V2MnK2O7 (P-42_1m); r2SCAN+rVV10; mean atomic volume 16.5 Å3/atom
Ni2Ti2GeSi (P-4m2); DFT (r2SCAN); formation energy -0.78 eV atom⁻¹
SnSrSe2 (R-3m); DFT (r2SCAN); ρ 5.12 g/cm3; signed distance to the hull of all other phases (positive above) 74 meV/atom; energy of cohesion 3.87 eV atom⁻¹
ZrBa3S5 (P4/mmm); r2SCAN+rVV10; lowest optical phonon frequency at Γ 38 cm^-1; highest Γ-point phonon frequency including LO–TO splitting 464 cm^-1; static birefringence 2.59; lowest polar phonon frequency 38 cm^-1
CuAu2O4 (P21/c); r2SCAN+U; magnetic moment 0.00 μB/atom
Hf3SrS6 (C2/m); r2SCAN+rVV10; magnetic moment 0.00 μB/atom
CoScB2 (Cmcm); DFT (r2SCAN); formation energy -0.64 eV atom⁻¹
Be2BO4H (Pbca); DFT (r2SCAN) (remark: without LO-TO splitting); highest-frequency Γ mode without LO–TO splitting 3600 cm^-1
FeMn5As4 (C2/m); DFT (r2SCAN); shear modulus of elasticity 39 GPa; E-modulus 99 GPa
TaKTe2 (P6_3/mmc); r2SCAN+rVV10; magnetic moment 0.00 μB/atom
Li3B2C6 (P6/mmm); phonons alone in r2SCAN, at 300 K; electron λ_mfp (300 K, r2SCAN) 31.0 nm
InBeAsTe (R3m); r2SCAN+rVV10; ρ 5.32 g/cm3; signed distance to the hull of all other phases (positive above) 29 meV/atom; energy of cohesion 3.41 eV atom⁻¹
realgar (As4S4); r2SCAN+rVV10; shear modulus of elasticity 7 GPa; E-modulus 19 GPa
ZnCd2HgSe4 (Pmn2_1); r2SCAN+rVV10; mean atomic volume 26.9 Å3/atom
ZnOs2Ti (Fm-3m); DFT (r2SCAN); ρ 14.54 g/cm3; energy of cohesion 5.71 eV atom⁻¹; DOS at the Fermi level 1.15 per eV per atom
TiMg3O4 (I4/mmm); r2SCAN+U; maximum local magnetic moment 1.31 μ_B; spontaneous magnetization 0.00 T; magnetic energy difference ΔE = E_other − EFM (lowest-energy other order) -18 meV per magnetic atom